{"compound": "Hf2CrPt", "space_group": "P4/mmm", "method": "PBEsol", "formation energy [eV/atom]": -0.5}
{"compound": "InGa2Te4", "space_group": "Pm", "method": "rev-vdW-DF2", "formation energy [eV/atom]": -0.2}